[DFT-r2SCAN] trigonal Rb2LaScS4 (No. 164): low-frequency dielectric constant = 14.7